DFT results

Within PBE0-D3(BJ)/SMD//B3LYP-D4, the aqueous cleavage of the Si-N bond of SiCl(OH)2-NHSiH3 (a cluster model of nitride with leftover Cl) by HO2⁻ (keeping its O-O bond) (3 further explicit waters, etchant at 1 mol/L, associative path) (remark: this method missed its lab check) is found to have a G_rel of the 3rd intermediate (adduct, T = 25 °C, zero at isolated reactants) of 9.7 kJ mol⁻¹, a ΔG(isolated reactants → Si–N cleavage TS4) at 25 °C of 15.8 kJ mol⁻¹ and a Gibbs free energy change from the separated reactants to the product complex at 25 °C of -32.8 kJ mol⁻¹.
Within PBE0-D3(BJ)/SMD//B3LYP-D4, the SiON wet-etch step in which H₃PO₄ and H₃O⁺ jointly cleave the Si-O bond of the model cluster Si(NH₂)₃-OSiH₃ in water (reactants plus 3 explicit H2O, preformed etchant complex conc. 1 M, associative mechanism) (remark: this method missed its lab check) is found to have a G_rel of the 3rd intermediate (adduct, T = 25 °C, zero at isolated reactants) of -137.5 kJ mol⁻¹, a free energy of the fourth transition state (Si–O bond breaking with hydrogen transfer) with respect to the isolated reactants at 25 °C of -66.0 kJ mol⁻¹ and a Gibbs free energy change from the separated reactants to the product complex at 25 °C of -90.7 kJ mol⁻¹.
the aqueous cleavage of the Si-O bond of Si(NH2)(OH)2-OSiH3 (a cluster model of silicon oxynitride) by HO2⁻ (keeping its O-O bond) (3 additional explicit H₂O, etchant at 1 mol L⁻¹, associative reaction path) was studied in ωB97M-V/C-PCM//B3LYP-D4 (remark: this method missed its lab check), where its G_rel of the 3rd intermediate (adduct, T = 25 °C, zero at isolated reactants) equals 0.8 kJ mol⁻¹, its ΔG(isolated reactants → Si–O cleavage TS4) at 25 °C equals 35.8 kJ mol⁻¹ and its Gibbs free energy change from the separated reactants to the product complex at 25 °C equals -25.8 kJ mol⁻¹.
the reaction of the silicon oxynitride model cluster Si(NH₂)₃-OSiH₃ with aqueous H₂F₃⁻ to break the Si–O bond (3 additional explicit H₂O, etchant at 1 mol L⁻¹, associative reaction path) was studied in LC-ωPBE-D3(BJ)/SMD//B3LYP-D4 (remark: this method missed its lab check), where its G_rel of the 3rd intermediate (adduct, T = 25 °C, zero at isolated reactants) equals -52.3 kJ mol⁻¹, its free energy of the fourth transition state (Si–O bond breaking with hydrogen transfer) with respect to the isolated reactants at 25 °C equals -2.0 kJ mol⁻¹ and its Gibbs free energy change from the separated reactants to the product complex at 25 °C equals -45.9 kJ mol⁻¹.
the aqueous reaction of HF₂⁻ and NH₄⁺ with Si(NHSiH₃)(NH₂)₂-NHSiH₃ (a model cluster for Si3N4) that breaks the Si–N bond (reactants plus 3 explicit H2O, preformed etchant complex conc. 1 M, associative mechanism) was studied in r2SCAN-D4/SMD//B3LYP-D4 (remark: this method missed its lab check), where its G_rel of the 3rd intermediate (adduct, T = 25 °C, zero at isolated reactants) equals -54.8 kJ mol⁻¹, its ΔG(separated reactants → adduct Int4) at 25 °C equals -25.9 kJ mol⁻¹, its ΔG(TS5) vs. separated reactants (H transfer, 25 °C) equals -21.8 kJ mol⁻¹, its relative Gibbs energy of intermediate 5 (adduct, 25 °C, separated reactants = 0) equals -16.1 kJ mol⁻¹, its relative free energy of TS6 (Si-N scission, 25 °C, isolated reactants = 0) equals -7.5 kJ mol⁻¹ and its Gibbs free energy change from the separated reactants to the product complex at 25 °C equals -57.5 kJ mol⁻¹.
the aqueous cleavage of the Si-N bond of Si(NHSiH3)2(NH2)-NHSiH3 (a cluster model of silicon nitride) by acid hydrolysis with H3O⁺ (3 further explicit waters, etchant at 1 mol/L, associative path) was studied in LC-ωPBE-D3(BJ)/SMD//B3LYP-D4 (remark: this method missed its lab check), where its G_rel of the 3rd intermediate (adduct, T = 25 °C, zero at isolated reactants) equals -20.0 kJ mol⁻¹ and its ΔG(separated reactants → adduct Int4) at 25 °C equals -26.4 kJ mol⁻¹.
the aqueous cleavage of the Si-O bond of SiF3-OZr(OH)3 (a cluster model of a silicate of Zr) by HF (3 further explicit waters, etchant at 1 mol/L, associative path) was studied in PBE0-D3(BJ)/SMD//B3LYP-D4 (remark: this method missed its lab check; includes the metal's uptake of water; the metal may hold too few waters; forms with a further bridge, which can be much lower, were left out), where its G_rel of the 3rd intermediate (adduct, T = 25 °C, zero at isolated reactants) equals -31.6 kJ mol⁻¹, its ΔG(separated reactants → adduct Int4) at 25 °C equals -27.8 kJ mol⁻¹, its relative Gibbs energy of transition state 5 (Si–O scission, 25 °C, separated reactants = 0) equals -6.7 kJ mol⁻¹ and its Gibbs free energy change from the separated reactants to the product complex at 25 °C equals -31.9 kJ mol⁻¹.